Simulation summary

According to HSE06 hybrid DFT, Cs2CdO2 (I4/mmm) has a magnetic moment of 0.0 Bohr magnetons per atom. At the r2SCAN meta-GGA level, BaSbO₃Se (R3̄, no. 148) shows a magnetic moment of 0.0 Bohr magnetons per atom. According to r2SCAN meta-GGA, SrPtF₆ (R3̄, no. 148) has a magnetic moment of 0.0 Bohr magnetons per atom. According to vdW-DF3-opt2, LiMoN₂H (P3m1, no. 156) has a magnetic moment of 0.0 Bohr magnetons per atom. At the GGA-PBEsol level, HfH (R3̄m, no. 166) shows a magnetic moment of 0.0 Bohr magnetons per atom. At the r2SCAN meta-GGA level, LiLuHg₂ (Fm3̄m, no. 225) shows a magnetic moment of 0.0 Bohr magnetons per atom. At the r2SCAN+D4 level, HfNbHS₄ (P6₃/mmc, no. 194) shows a magnetic moment of 0.0 Bohr magnetons per atom. At the r2SCAN meta-GGA level, Li₂CuAlAs₂ (P4̄m2, no. 115) shows a magnetic moment of 0.0 Bohr magnetons per atom. At the r2SCAN meta-GGA level, CaPd₂Bi₂ (P4/nmm, no. 129) shows a magnetic moment of 0.0 Bohr magnetons per atom. At the r2SCAN+rVV10 level, Cs₂Ca(TeO₃)₂ (R3̄m, no. 166) shows a magnetic moment of 0.0 Bohr magnetons per atom. At the r2SCAN meta-GGA level, La₄As₃Te (Cmmm, no. 65) shows a magnetic moment of 0.0 Bohr magnetons per atom. According to r2SCAN meta-GGA, Hf₇Al₆ (R3̄m, no. 166) has a magnetic moment of 0.0 Bohr magnetons per atom. According to r2SCAN meta-GGA, W(PO4)N (P4mm) has a magnetic moment of 0.0 Bohr magnetons per atom. According to r2SCAN meta-GGA, AgTh₃AsO₅ (P4/nmm, no. 129) has a magnetic moment of 0.0 Bohr magnetons per atom. According to r2SCAN meta-GGA, LaCoBN (P4/nmm, no. 129) has a magnetic moment of 0.0 Bohr magnetons per atom. According to r2SCAN meta-GGA, NaCaYCdF₈ (I4̄m2, no. 119) has a magnetic moment of 0.0 Bohr magnetons per atom.